First-principles data

ZnMg2O3 in Immm, no. 71
functional: r2SCAN+U, scaled to measurement
r2SCAN+U-derived photon energy of Mn(II) emission: 1.70 eV

Zn2CaF6 in Pnma, no. 62, ion: Mn2+
functional: r2SCAN+U, scaled to measurement
r2SCAN+U-derived photon energy of Mn(II) emission: 2.066 eV

wurtzite ZnS in P63mc, no. 186
functional: r2SCAN+U, scaled to measurement
r2SCAN+U-derived photon energy of Mn(II) emission: 2.21 eV

Mg2CdWO6 in R3
functional: r2SCAN+U, scaled to measurement
r2SCAN+U-derived photon energy of Mn(II) emission: 1.62 eV

perovskite KMgF3 in Pm-3m
functional: r2SCAN+U, scaled to measurement
r2SCAN+U-derived photon energy of Mn(II) emission: 2.03 eV

Ca2Sr2NF5 in Immm, no. 71
functional: r2SCAN+U, scaled to measurement
r2SCAN+U-derived photon energy of Mn(II) emission: 1.66 eV

HfMgCl6 in P-31c, no. 163
functional: r2SCAN+U, scaled to measurement
r2SCAN+U-derived photon energy of Mn(II) emission: 1.86 eV

rock-salt MgSe in Fm-3m
functional: r2SCAN+U, scaled to measurement
r2SCAN+U-derived photon energy of Mn(II) emission: 1.94 eV